Simulation summary

the gas-phase dissociative electron attachment e⁻ + AlH2(OiPr) → AlH2 + OiPr⁻
functional: B2GP-PLYP-D3(BJ)//ωB97X-D3(BJ)
remark: not checked against measurements
thermochemical threshold at 0 K: 3.27 eV

CO2 on the siloxane-terminated α-quartz SiO2(0001) surface, molecular adsorption, coverage 0.70 nm⁻²
functional: rev-vdW-DF2//r2SCAN+rVV10
remark: not checked against measurements
adsorbate binding energy Eb (more negative = stronger binding): -0.17 eV

gaseous Ga(OH2), name: aquagallium
functional: ωB97M-V//ωB97X-D3(BJ)
2S+1 (ground state): 2

the gas-phase dissociative ionization e⁻ + Ru(O2CH)3 → Ru(O2CH)2 + O2CH⁺ (rearranged) + 2 e⁻
functional: PBE0-D3(BJ)//ωB97X-D3(BJ)
remark: not checked against measurements
thermochemical threshold at 0 K: 10.79 eV

amorphous In-Ga-Zn oxide (In:Ga:Zn = 1:2:1), Ga atom (bonded to 5 O at 1.86 to 2.14 Å), defect-free, quenched sample 2
functional: r2SCAN meta-GGA
remark: such values missed their lab check; a learned potential made the glass
⁷¹Ga NMR quadrupolar coupling parameter C_Q: 12.3 MHz
EFG asymmetry parameter η: 0.38

In-Ga-Zn oxide (amorphous, 2:1:3 metal atomic ratio), O atom (bonded to 1 In, 1 Ga and 2 Zn; 2.65 Å from the defect) at an O vacancy holding one H (charge -1; as H on metal; the missing O was bonded to 1 In, 2 Ga and 1 Zn; nearest metals Ga at 1.3 Å, In at 1.7 Å, Zn at 2.7 Å, Ga at 3.1 Å and Zn at 3.3 Å)
functional: r2SCAN meta-GGA
remark: not checked against measurements; a learned potential made the glass; metals trap two of the electrons, and in HSE06 such forms are almost never as stable as charge +1; without the cell's charged background, about 0.2 eV higher per unit of positive charge; with the core hole its sign may differ
initial-state oxygen 1s core-electron binding energy minus its mean value in the film without defects: 0.06 eV
initial-state O 1s core-level shift (CLS) from the same atom's binding energy in the pristine structure: -0.24 eV

InGaZnO4 (amorphous, low density, 4.75 g/cm³), O atom (bonded to 1 Ga and 2 Zn; 3.72 Å from the defect) at interstitial H (charge +1; as a hydroxyl; nearest metals Ga at 2.4 Å, Ga at 2.6 Å, Zn at 2.7 Å, Zn at 2.9 Å and In at 3.2 Å)
functional: r2SCAN meta-GGA
remark: not checked against measurements; a learned potential made the glass; without the cell's charged background, about 0.2 eV higher per unit of positive charge; with the core hole its sign may differ
initial-state oxygen 1s core-electron binding energy minus its mean value in the film without defects: 0.13 eV
initial-state O 1s core-level shift (CLS) from the same atom's binding energy in the pristine structure: 0.10 eV

isolated neutral Zr–La atom pair, lowest electronic state found, head-on collision, vs. center-of-mass energy
functional: scalar-relativistic ωB97M-V
remark: not checked against measurements
minimum approach distance at an energy of 1 eV: 1.966 Å
minimum approach distance at an energy of 3 eV: 1.888 Å
minimum approach distance at an energy of 10 eV: 1.728 Å
minimum approach distance at an energy of 30 eV: 1.516 Å
minimum approach distance at an energy of 100 eV: 1.238 Å
minimum approach distance at an energy of 300 eV: 0.969 Å

gas-phase dissociative electron attachment e⁻ + ZnEt(SH) → ZnEt⁻ + SH
functional: B2GP-PLYP-D3(BJ)//ωB97X-D3(BJ)
remark: not checked against measurements
thermochemical threshold at 0 K: 2.88 eV

gas-phase reaction NI → N + I
functional: a collision-limit estimate on ωB97M(2)//PBE0-D3(BJ)
remark: not checked against measurements
log10 of the upper-bound first-order rate constant (s⁻¹) in the high-pressure limit at 200 °C: -1.6
log10 of the upper-bound first-order rate constant (s⁻¹) in the high-pressure limit at 300 °C: 1.3
log10 of the upper-bound first-order rate constant (s⁻¹) in the high-pressure limit at 400 °C: 3.3

[In(C2HO4)(H2O)6]²⁺ complex in water, pentagonal bipyramidal, singlet, ligand bound by 1 carboxyl O, protonated at carboxyl O; ligand, in any protonation state: oxalate
functional: ωB97M-V/SMD//B3LYP-D4 with no outer waters
WBI(In–O_carboxyl): 0.33
In–Ow Wiberg bond index (min): 0.26
maximum indium–water bond order (Wiberg): 0.34

an isolated pair of neutral In and W atoms, lowest electronic state found, classical scattering by the repulsive part of the potential, by centre-of-mass energy
functional: scalar-relativistic MP2
remark: not checked against measurements; less sure, as one determinant describes the pair poorly
σMT(E = 100 eV): 5.49 Å²
σMT(E = 300 eV): 3.52 Å²

h-BN-like AlN with 33.3% Gd substitution on the cation sublattice, layers constrained to be planar, in-plane cell vectors of the wurtzite phase's (0001) plane scaled by -2% biaxial strain, one special quasi-random Al32Gd16N48 cell
functional: HSE06 on r2SCAN+rVV10 geometries
remark: not checked against measurements; 4f levels left out
anion-aligned VBM shift from the wurtzite film: 0.37 eV
CBM relative to the wurtzite film's CBM (anion-aligned): -0.62 eV

hydroxyl-terminated α-Al2O3(0001) (15.3 μ-OH/nm²), band of the bend of OH bonded to two Al (mixed with the bend of OH bonded to two Al and Hf; the 3rd highest in wavenumber of 4 such; 5 modes per cell) at the reacting site after the step O-H* + O-HfCl3* → (O)2HfCl2* + HCl (earlier: HfCl4 binds at O-H and loses Cl as HCl), computational cell 1.4 nm² in area
functional: r2SCAN+rVV10
remark: not checked against measurements; the product may have lower forms; less sure, as it couples to atoms that were held
out-of-plane IR intensity per cell: 44 km/mol

Ir [Fm-3m, cubic], substitutional Mo impurity
functional: optB86b-vdW on r2SCAN geometries
remark: not checked against measurements
solution energy of Mo relative to bulk Mo: -1.28 eV

reaction Hf(HN(CH3)2)(NH)* → Hf(NH)* + HN(CH3)2* on Hf/N-terminated HfN(100)
functional: optB88-vdW//rev-vdW-DF2
remark: the same calculation in rev-vdW-DF2 missed its lab check; the program warned about an electronic state
energy barrier for the surface reaction from the adsorbed initial state: 0.82 eV

bare copper(111), reaction Hf(MeCp)2Me(OMe) → Hf(MeCp)2(OMe)* + Me* (Hf(MeCp)2Me(OMe) = methoxo(methyl)bis(methylcyclopentadienyl)hafnium) at a full inhibitor layer of 3-hexyne (bound by hexyne → C6H9* + ½ H2; 2.7 per nm²), 1.48 nm² of surface per supercell
functional: optB88-vdW//r2SCAN+rVV10
remark: not checked against measurements; an unconfirmed saddle; the inhibitors move aside, over an unknown barrier
apparent barrier (transition state vs. separated reactants): 1.80 eV
activation energy Ea referenced to the adsorbed state: 2.71 eV
shift of the transition-state energy by the inhibitor, inhibited less uninhibited surface, each at its best site: 2.21 eV

gas-phase dissociative ionization e⁻ + tBuCHO → tBu + HCO⁺ + 2 e⁻, parent molecule: 2,2-dimethylpropanal
functional: B2GP-PLYP-D3(BJ)//ωB97X-D3(BJ)
remark: this method's mean absolute error is over its lab check's limit
thermochemical threshold at 0 K: 11.49 eV

reaction Mo((CH3)3CN)(NH)* → Mo((CH3)3CNH)N* on Mo/N-terminated β-Mo2N(001)
functional: harmonic transition-state theory on optB88-vdW//rev-vdW-DF2
remark: the same calculation in rev-vdW-DF2 missed its lab check on barriers; the program warned about an electronic state
decadic logarithm of the forward rate coefficient in s⁻¹ at 200 °C: -15.3
decadic logarithm of the forward rate coefficient in s⁻¹ at 300 °C: -10.4
decadic logarithm of the forward rate coefficient in s⁻¹ at 400 °C: -6.9

interstitial O2 molecule in a-InZnO with In:Zn = 2:1, at a site beside a void where it rests at charge 0 as a triplet O2 molecule, with O bonded to Zn at 2.20 Å, and O bonded to Zn at 2.22 Å
functional: HSE06 (relaxed in HSE06)
remark: a learned potential made the glass; not checked against measurements, and a related check on crystals missed; one site in one model; includes a lasting rearrangement of the glass
effective electron–electron correlation energy U: 0.22 eV

bare TiN(100), reaction SiMe3(NMe2) → C5H14NSi* + H* (by C-H scission, on the surface's metal atoms; SiMe3(NMe2) = (dimethylamino)trimethylsilane), 1.16 nm² cell, gas at 10 Pa
functional: transition-state theory on rev-vdW-DF2//r2SCAN+rVV10
remark: this method missed its lab check on sticking probabilities; assumes that the H is carried off
log10 of the site-normalised net rate (s⁻¹) at 150 °C, parallel reactions not considered: -8.8
log10 of the site-normalised net rate (s⁻¹) at 250 °C, parallel reactions not considered: -7.7
log10 of the site-normalised net rate (s⁻¹) at 350 °C, parallel reactions not considered: -6.9
log10 of the site-normalised net rate (s⁻¹) at 450 °C, parallel reactions not considered: -6.3

O dangling bond (backed by one Si) with added H near the interface of SiO2 on the polar faces of 4H-SiC, 3.3 Å into the a-SiO2 from interface 1, (0001) Si face of 4H-SiC in contact with SiO2
functional: HISS
remark: one site in one model; a lower structure may be missing; the same calculation in HSE06 missed its lab check
binding energy of H relative to a free H atom (positive if bound), charge state 0 before and after binding: 5.58 eV
E_bind relative to an isolated H atom (Fermi energy at the 4H-SiC VBM, positive for exothermic binding): 5.58 eV
hydrogen binding energy referenced to the isolated atom (Fermi energy at the center of the 4H-SiC bandgap, positive if favorable): 5.28 eV
H binding energy Eb (free-atom reference, positive if bound, EF at the 4H-SiC CBM): 3.44 eV

hexafluorobutadiene adsorbed on bare W(110), molecular adsorption, coverage 0.88 nm⁻²
functional: rev-vdW-DF2
remark: the same calculation in r2SCAN+rVV10 missed its lab check; at best metastable, as a reacted form is lower in r2SCAN+rVV10
adsorbate binding energy Eb (more negative = stronger binding): -2.73 eV

amorphous Ga-Zn oxide (Ga:Zn = 1:2), Zn atom (bonded to 4 O; 3.71 Å from the defect) at interstitial H (charge -1; as a hydroxyl; nearest metals Ga at 2.3 Å, Zn at 2.4 Å, Ga at 2.7 Å, Ga at 2.8 Å and Zn at 2.9 Å)
functional: HSE06 on r2SCAN geometries
remark: such values missed their lab check; a learned potential made the glass; metals trap two of the electrons, and in HSE06 such forms are almost never as stable as charge +1
nuclear quadrupole coupling constant C_Q of ⁶⁷Zn: -17.0 MHz